With r2SCAN, we obtain for monoclinic ruthenium tungsten oxide Ru2WO6 (P21/c, no. 14) a volume of 10.4 Å³ per atom.